{"formula": "BiSbTe3", "case": "two-dimensional (2D) nanosheet, biaxial in-plane strain ε = +1%", "xc": "HSE06@PBE", "remark": "doubtful", "ionization energy [eV]": 5.37}
{"formula": "WO3", "sg": "Pm-3m", "xc": "PBEsol", "remark": "doubtful: it includes the strain energy of another functional's geometry", "energy relative to the P6/mmm structure [meV/atom]": -0.06}
{"formula": "Na6SiTe", "sg": "Pmmm", "xc": "PBEsol", "density of states within about 0.2 eV of the Fermi level [states/eV per atom]": 0.266}
{"formula": "Li2TaNbO6", "sg": "I4mm", "case": "biaxial ε_∥ = +0.75%, (001) plane", "xc": "GW (G0W0@PBE)", "calculated smallest direct gap [eV]": 3.466}